tetragonal Au<sub>2</sub>Cu<sub>3</sub> (I4/mmm), (101) facet, 9.0 Å slab / r2SCAN / surface formation energy 1.43 J m⁻²; vs measured: Cu0.6Au0.4 (alloy): mean surface energy = 0.93 J/m² (1123 K)
tetragonal Fe<sub>4</sub>RhPd<sub>4</sub> (I4/mmm), (100) facet, 7.9 Å slab / HSE06 / magnetization M 1.76 μB/atom
orthorhombic Hf<sub>2</sub>Zr<sub>6</sub>AsP<sub>7</sub> (Fmm2), near configuration / SCAN+rVV10 (remark: doubtful: it includes the strain energy of another functional's geometry) / defect pairing energy (negative when pairing is favourable) -0.002 eV
hexagonal Hf<sub>6</sub>AlAs<sub>2</sub> (P-62m) / PET-OMat-S (machine-learned potential) / polycrystalline shear modulus in the Voigt-Reuss-Hill approximation 62.23 GPa / Young's modulus (Voigt–Reuss–Hill average) 160.7 GPa / single-crystal elastic constant C11 214.1 GPa / single-crystal elastic constant C12 96.78 GPa / single-crystal elastic constant C13 92.67 GPa / single-crystal elastic constant C33 169.2 GPa
monoclinic Tl2SeSO4F2 (Pm) / SevenNet-0 (machine-learned potential) / largest normal-mode wavenumber at the simulation cell's Brillouin-zone center 1037 cm-1 / E<sub>mix</sub> (ref. TlSeO<sub>2</sub>F and TlSO<sub>2</sub>F, both P21/m) 4.102 meV per atom
Y2NbVSe8 (I-4) / PBEsol (remark: doubtful: the cell and its end members may not have kept one structure) / E<sub>mix</sub> (ref. YVSe<sub>4</sub> and YNbSe<sub>4</sub>, both I41/a) 3.294 meV per atom
tetragonal TiCo<sub>2</sub>Cu (P4/mmm), neutral Co on the Ti site (Co<sub>Ti</sub>), 32-atom supercell, elemental reference states / r2SCAN (remark: doubtful) / formation enthalpy 1.27 eV
orthorhombic CsKAgSb (Ama2), (110) facet, 10.2 Å slab / r2SCAN+D3(BJ) / surface formation energy 0.50 J m⁻²
monoclinic Sc<sub>3</sub>Pd<sub>7</sub> (C2/m), (100) facet, 21.1 Å slab / HSE12s (remark: doubtful: it includes the strain energy of another functional's geometry) / surface formation energy 1.47 J m⁻²
tetragonal YRu<sub>2</sub>Ga<sub>2</sub>B (P4/mmm), neutral Ga vacancy (V<sub>Ga</sub>), 24-atom supercell, elemental reference states / WC (remark: doubtful: it includes the strain energy of another functional's geometry) / formation enthalpy 2.61 eV
DyIr2Si2 (I4/mmm), (100) surface, 4.0 Å film / PBEsol / ⟨d<sub>NN</sub>⟩ 2.447 Å / film thickness measured between the outermost atomic centers 2.336 Å / shortest interatomic distance d<sub>min</sub> 2.321 Å
rhombohedral Sb<sub>2</sub>SSe<sub>2</sub> (R3m), ultrathin sheet, number of layers: 1 / TASK / conduction-band effective mass 0.17 m_e
rhombohedral LiScHf<sub>2</sub>O<sub>6</sub> (R3), Co on the Li site (Co<sub>Li</sub>), 1-in-4 replacement / HSE06 (remark: doubtful) / calculated widest DOS gap near the Fermi level E<sub>F</sub> 2.611 eV
orthorhombic TaTiRu<sub>6</sub> (Pmm2) / r2SCAN / density of states within about 0.4 eV of the Fermi energy 0.999 states/eV per atom
tetragonal Ta<sub>2</sub>MoMn (P4/mmm), (110) facet, 4.4 Å slab / HSE06 / electron work function 4.67 eV
AuHS (Aem2), sheet, 2 layers / HSE06+D3 / cleaving energy 0.35 J m⁻²